Within PBE0-D3(BJ)//ωB97X-D3(BJ), the gas-phase dissociative ionization e⁻ + TaCl4(NHtBu) → TaCl3(NHtBu) + Cl⁺ + 2 e⁻ (remark: not checked against measurements) is found to have a thermochemical threshold energy at 0 K of 16.70 eV.

Within r²SCAN+rVV10, β-Si$_3$N$_4$(0001) with 6.0 NH$_2$ and 6.0 NH per nm², in which Br has replaced 4.0 NH$_2$ per nm² (1.50 nm² cell) is found to have a number of broken back bonds in the cell of 0.0.